Calculated properties

Formula, Symmetry, Case, Theory, Remark, Result, measured
ZnCu3N, "Pm-3m, no. 221", -, PBEsol+D3(BJ), doubtful: it includes the strain energy of another functional's geometry, formation energy 0.31 eV/atom, -
B4N2AsP, "Pm, no. 6", at 4.5 GPa, GFN1-xTB (tight binding), without LO-TO splitting, highest zone-center phonon 993 cm-1, -
GaZnPt6, "Cmmm, no. 65", -, r2SCAN+SOC, -, formation energy -0.30 eV/atom, -
Al2Ga2Ba2Se3S5, "P1, no. 1", -, DFT-LDA, doubtful: it includes the strain energy of another functional's geometry, energy of mixing from BaGaAlS4 and BaGaAlSe4 in the P4/nbm structure 5.217 meV/atom, -
GaTl2NaF6, "P-3m1, no. 164", -, PET-MAD-S 1.6 (machine-learned potential), -, shear modulus (Hill average) 8.92 GPa; Young's modulus (Hill average) 22.14 GPa; elastic constant C11 32.18 GPa; elastic constant C12 9.92 GPa; elastic constant C13 -1.36 GPa; elastic constant C33 49.73 GPa, -
Hf2NSe, R3m, -, optB88-vdW, -, formation energy -1.43 eV/atom, -
MgSc4Zr, P4/mmm, -, TPSS, -, calculated band gap 0.00 eV, -
Cu5CaSi, "P4/mmm, no. 123", -, HSE06 hybrid DFT, -, density of states within about 0.2 eV of the Fermi level 0.252 states/eV per atom, -
W4VTa3, "P4/mmm, no. 123", -, LAK, -, volume 16.8 Å³/atom, -
SiC, "P-6m2, no. 187", at 3 GPa, HSE06 hybrid DFT, -, calculated smallest direct gap 2.657 eV, "SiC (cubic, F-43m) at ambient pressure: smallest direct gap = 6.0 eV (300 K)"
Ga4Zr3LuLa2, "C222, no. 21", -, DFT (PBEsol), -, longitudinal speed of sound in a polycrystal 4.151 km/s; transverse speed of sound in a polycrystal 2.172 km/s; elastic Debye temperature 253.0 K, -
Cu2SrO2, "I41/amd, no. 141", -1.6% uniaxial strain along [110], r2SCAN meta-GGA, -, mean transverse strain 0.491 %, -